DFT results

compound & system & functional & remark & cation–anion polar displacement along the film normal in cation plane 13 [Å] & cation–anion polar displacement along the film normal in cation plane 14 [Å] & cation–anion polar displacement along the film normal in cation plane 15 [Å] & cation–anion polar displacement along the film normal in cation plane 16 [Å] & cation–anion polar displacement along the film normal in cation plane 17 [Å] & cation–anion polar displacement along the film normal in cation plane 18 [Å] \\
\hline
SrRuO3/t-BaTiO3 (P4mm)/SrRuO3 (001) junction with RuO2-terminated electrodes at zero bias (short circuit) & 25 cation planes thick, ending in BaO, cubic perovskite SrRuO3 strained to fit the film, abrupt single-domain model, planes counted from the interface that the polarization points away from & r²SCAN+rVV10 & not checked against measurements & 0.09 & 0.11 & 0.09 & 0.11 & 0.09 & 0.11 \\